Simulation summary

Calculations on a CoAg<sub>3</sub>Cu<sub>2</sub>(100) slab (C2/m, no. 12) (8.2 Å thin film) with EAM (force field) yield a surface formation energy of 1.23 J m⁻².

Calculations on a Ti<sub>2</sub>WCo<sub>3</sub>Ge<sub>3</sub>(010) slab (Amm2, no. 38) (5.2 Å thin film) with DFT-PBEsol yield a surface formation energy of 2.60 J m⁻².

With PET-OMAD-S (machine-learned potential), we obtain for the (110) surface of Sc2Au3Ag (P4mm) (12.4 Å film) a surface formation energy of 1.14 J m⁻².

Calculations on a Nb<sub>2</sub>VW(110) slab (Fm-3m, no. 225) (4.5 Å thin film) with DFT-HSE06 (remark: doubtful: it includes the strain energy of another functional's geometry) yield a surface formation energy of 2.72 J m⁻².

With DFT-PBEsol, we obtain for the (11-20) surface of hexagonal CsVCl3 (P63/mmc) (14.4 Å film) (remark: not the ground state) a surface formation energy of 0.17 J m⁻².

Calculations on the (11-20) surface of NaInSe2 (R-3m) (9.9 Å film) with PBEsol+D3 (remark: doubtful: it includes the strain energy of another functional's geometry) yield a surface formation energy of 0.65 J m⁻².

With DFT-r2SCAN, we obtain for a Ti<sub>3</sub>Nb<sub>2</sub>C<sub>2</sub>N<sub>3</sub>(110) slab (I4/mmm, no. 139) (8.6 Å thin film) a surface formation energy of 1.50 J m⁻².

Calculations on the (110) surface of Rh5Al (P4/mmm) (7.7 Å film) with r2SCAN+SOC (remark: doubtful: it includes the strain energy of another functional's geometry) yield a surface formation energy of 2.40 J m⁻².